First-principles data

orthorhombic ZrNH (Pnma) | HSE06 with spin-orbit coupling where it matters, averaged at 300 K, over all directions | direction-averaged hole mass from HSE06: 0.32 m_e
trigonal HfMo2O8 (hafnium molybdate) (P-3m1) | HSE06 with spin-orbit coupling where it matters, averaged at 300 K, over all directions | direction-averaged hole mass from HSE06: 4.76 m_e